First-principles data

grain boundary diffusion of Pt along the Σ5 (310)[001] symmetric tilt grain boundary in fcc Cu
functional: r²SCAN
remark: this method missed its lab check
diffusion barrier of the Pt_CuV_Cu pair along [001]: 0.89 eV
diffusion barrier of the Pt_CuV_Cu pair along [13̄0]: 1.08 eV
energy barrier for Pt interstitial or interstitialcy migration along [001]: 1.08 eV
energy barrier for Pt interstitial or interstitialcy migration along [13̄0]: 1.18 eV